Calculated properties

We ran r2SCAN+U on PbCrO₃ (Pm3̄m) and found that its average volume of lead atoms by Bader partitioning is 17.5 Å³, its average volume of chromium atoms by Bader partitioning is 6.8 Å³ and its average volume of oxygen atoms by Bader partitioning is 11.0 Å³.

When Ca₂BiSb₂ (P4/mbm) is calculated with r2SCAN+rVV10, the average volume of calcium atoms by Bader partitioning is 15.3 Å³, the average volume of bismuth atoms by Bader partitioning is 37.5 Å³ and the average volume of antimony atoms by Bader partitioning is 41.3 Å³.